6H-ZnS in No. 186, initialized in form 2 of P63mc
functional: PBE
Voigt–Reuss–Hill shear modulus: 33.14 GPa
VRH Young's modulus: 85.97 GPa
elastic constant C11: 117.9 GPa
elastic constant C12: 53.10 GPa
elastic constant C13: 39.83 GPa
experiment: ZnS (F-43m): Young's modulus = 73.8 GPa (multispectral grade, hot isostatically pressed); ZnS (β, F-43m): shear modulus = 31.2 GPa